Relaxed structures from a DFT study of the gas-phase protolysis W(CH3)5(NH2) + NH3 → W(CH3)4(NH2)2 + CH4

They can include metastable forms and fragments. Learned potentials proposed many of the starting structures.

A free molecule (5 C, 17 H, 1 N and 1 W atoms, singlet), relaxed in ωB97X-D3(BJ):
24
pbc="F F F"
W -0.19 -0.089 -0.134
C -1.046 1.316 1.305
H -1.638 2.013 0.678
H -0.343 1.914 1.895
H -1.733 0.796 1.991
C 1.174 1.594 -0.161
H 0.803 2.383 -0.836
H 2.092 1.174 -0.613
H 1.44 2.045 0.801
C 0.27 -2.175 -0.307
H 1.316 -2.277 -0.644
H 0.128 -2.796 0.587
H -0.371 -2.567 -1.12
C 1.031 -0.504 1.62
H 1.307 0.375 2.216
H 0.434 -1.18 2.257
H 1.952 -1.045 1.344
C 0.163 0.159 -2.23
H 1.225 0.115 -2.511
H -0.258 1.113 -2.586
H -0.371 -0.654 -2.752
N -2.103 -0.457 -0.235
H -2.39 -1.355 -0.604
H -2.893 0.105 0.037

The reactants' complex (5 C, 20 H, 2 N and 1 W atoms, singlet), relaxed in ωB97X-D3(BJ):
28
pbc="F F F"
W -0.232 0.069 0.081
C -1.177 1.457 1.5
H -1.816 2.191 0.982
H -0.412 2.03 2.048
H -1.785 0.921 2.246
C 0.644 1.974 -0.518
H -0.17 2.681 -0.745
H 1.322 1.953 -1.385
H 1.193 2.395 0.345
C -0.229 -2.145 -0.269
H 0.751 -2.56 -0.563
H -0.526 -2.638 0.672
H -0.941 -2.469 -1.043
C 0.643 -0.654 1.929
H 1.175 0.194 2.402
H -0.179 -0.929 2.609
H 1.333 -1.508 1.864
C -0.257 -0.111 -2.141
H 0.734 -0.228 -2.614
H -0.684 0.836 -2.513
H -0.889 -0.925 -2.523
N -2.137 -0.286 -0.151
H -2.859 0.284 0.259
H -2.508 -0.981 -0.781
N 1.994 -0.341 -0.37
H 2.593 0.238 0.21
H 2.219 -1.312 -0.188
H 2.199 -0.134 -1.34
